First-principles data

surface-fluorinated (111)-oriented bixbyite Y₂O₃ (fluorine areal density 9.3 nm⁻²), surface O atom (bonded to 4 Y; 1.9 Å below the surface's top heavy atom; one of 14 alike)
functional: r2SCAN+rVV10
remark: one of several forms of this termination
shortest O-Y bond distance: 2.23 Å
largest bond length d(O–Y): 2.33 Å